AuInNd (space group P6̄2m), (112̄1) surface, outermost layer half a plane of AuIn, subsurface 2 Au; r²SCAN; work function φ: 3.7 eV
La₆P₂STe₃ (space group C2/m), (001) surface, outermost layer La, subsurface Te, La, P, La, Te, La and P; r2SCAN+rVV10; work function φ: 3.1 eV
β-BFe (space group Pnma), (210) surface, outermost layer B, subsurface Fe; r²SCAN; work function φ: 5.0 eV [experiment: BFe (Pnma): work function = 3.6 eV]
Al8C3N4 (space group R-3m), (0001) surface, ending in Al over C; r²SCAN; work function φ: 3.7 eV
L11 AgSbTe₂, (101̄4) surface, outermost layer AgSbTe₂, subsurface AgSbTe₂; r2SCAN+rVV10; work function φ: 4.4 eV
Ge₉Pd₂₅ (space group P3̄), (101̄1) surface, outermost layer Pd, subsurface Pd and Pd; r²SCAN; work function φ: 4.7 eV
Al₂CNTi₄ (space group P3̄m1), (101̄1) surface, outermost layer Al, subsurface Ti and N; r²SCAN; work function φ: 4.0 eV
InPt₂Pu₂ (space group P4/mbm), (110) surface, outermost layer 2 In, subsurface Pu; r²SCAN; work function φ: 4.0 eV
Er5Ge3C (space group P63/mcm), (10-11) surface, ending in half a plane of C over Er; r²SCAN; work function φ: 2.9 eV
CaSiP2 (space group P41212), (102) surface, ending in P over 3 Ca (out of Ca3Si), CaSi (out of Ca3Si) and P; r²SCAN; work function φ: 4.2 eV
Sr3Pd2Sb4 (space group C2/m), (001) surface, ending in Sb over Sr; r2SCAN+rVV10; work function φ: 4.2 eV
InLaRh (space group P6̄2m), (112̄1) surface, outermost layer RhIn, subsurface La; r²SCAN; work function φ: 3.8 eV
CoIn₃Y₈ (space group P6₃mc), (0001) surface, outermost layer Y, subsurface 3 Y; r²SCAN; work function φ: 3.0 eV
Ca₃Ga₃Ge₃O₁₄ (space group P321), (101̄0) surface, outermost layer O, subsurface Ca; r²SCAN; work function φ: 6.8 eV
O₁₉Os₄Sr₇ (space group C2/m), (001) surface, outermost layer Sr, subsurface O; r²SCAN; work function φ: 2.5 eV
Ge₄LaMn₄Y (space group P4/mmm), (100) surface, outermost layer LaMn₂Ge₂, subsurface YMn₂Ge₂; r²SCAN; work function φ: 3.8 eV